First-principles data

Crystal; Symmetry; Theory; Remark; Result
TiB2 on InP(110); -; r²SCAN with HSE06 band edges; "this method failed a lab check: a barrier's change between two contacts on one III–V crystal; this method failed a lab check: a barrier's change between two nitrides or other such compounds on Si or Ge"; "ΦBn 0.399 eV; ΦBp 0.937 eV"
Fd-3m Ge (111) with an Immm K2PtS2 (011) overlayer, lattice match 3; -; r²SCAN+rVV10 with HSE06 band edges; -; "Ev(K2PtS2) - Ev(Ge) -1.75 eV; Ec(K2PtS2) - Ec(Ge) -0.0147 eV"
C7Nb10; C2/m; r2SCAN; -; total magnetic moment per atom 0.00 μ_B/atom
CuPd (110) on a scheelite-type PbWO4 (101) substrate; -; r²SCAN+rVV10; this method failed a lab check: a work of adhesion's change between two substrates; "separation work 0.800 J m-2; work of adhesion (limited to the metal's work of cohesion) 0.799 J m-2; Young contact angle θY 126 deg"
film of Fm-3m Ag (111) on P63/mcm Ti5Si3 (10-11), lattice match 4; -; r²SCAN+rVV10; -; "ideal work of separation (W_sep) 2.45 J m-2; shortest distance across the interface 2.50 Å; contact potential difference (CPD) 0.973 eV"
Tl (0001) on a N-terminated TaN (0001) (tungsten carbide type) substrate; -; r²SCAN+rVV10; -; "separation work 1.58 J m-2; work of adhesion (limited to the metal's work of cohesion) 0.938 J m-2; Young contact angle θY 0 deg; interfacial separation 2.11 Å"
F-43m AlSb (100) with a Cmcm BaZnOS (010) overlayer, lattice match 2; -; r²SCAN+rVV10 with HSE06 band edges; -; "Ev(BaZnOS) - Ev(AlSb) -2.22 eV; Ec(BaZnOS) - Ec(AlSb) -0.397 eV"
film of Fm-3m NdSe (100) on P6422 TaSi2 (0001); -; r²SCAN+rVV10; -; "ideal work of separation (W_sep) 2.18 J m-2; shortest distance across the interface 2.79 Å; contact potential difference (CPD) -1.68 eV"
2D heterostructure LaOBr/HfS2; -; r²SCAN+rVV10 with HSE06 band edges; -; Ec(LaOBr) - Ec(HfS2) 2.52 eV
copper containing dissolved oxygen at 450 kelvin; -; r2SCAN; -; "free energy of solute segregation to grain boundaries -0.882 eV; ΔE_seg (deepest site) -1.21 eV; volume change per dissolved impurity atom 11.5 Å3"
Pm-3m BaSnO3 (100) with a Fm-3m K2Te (111) overlayer; -; r²SCAN+rVV10 with HSE06 band edges; -; "Ev(K2Te) - Ev(BaSnO3) 1.27 eV; Ec(K2Te) - Ec(BaSnO3) 1.46 eV"
Au on InAlP2(110); -; r2SCAN; -; interface energy per unit area 0.554 J m-2
film of Pm-3m Ti3AlN (111) on Cmcm Pd3Te2 (021); -; r²SCAN+rVV10; -; "ideal work of separation (W_sep) 3.24 J m-2; shortest distance across the interface 2.43 Å; contact potential difference (CPD) -0.122 eV"
wurtzite-derived N3PZn2; -; r²SCAN+rVV10; -; "rigidity modulus 104 GPa; E 266 GPa"
In0.3125Al0.3125Ga0.375As0.75Sb0.25/AlAs0.125Sb0.875 on GaAs0.3125Sb0.6875(001); -; HSE06+SOC; -; "Ec(AlAs0.125Sb0.875) - Ec(In0.3125Al0.3125Ga0.375As0.75Sb0.25) 0.562 eV; Ev(In0.3125Al0.3125Ga0.375As0.75Sb0.25) - Ev(AlAs0.125Sb0.875) -0.126 eV; calculated energy gap of In0.3125Al0.3125Ga0.375As0.75Sb0.25 0.876 eV; calculated energy gap of AlAs0.125Sb0.875 1.31 eV"
F-43m InSb(110) on C2/m Y2Si2O7(010); -; r²SCAN+rVV10; -; "ideal work of separation (W_sep) 0.503 J m-2; shortest distance across the interface 2.19 Å; dipole potential step across the interface 1.74 eV"